Li2MgTiO4 (I-4m2) | GGA-PBEsol | energy of formation: -2.70 eV/atom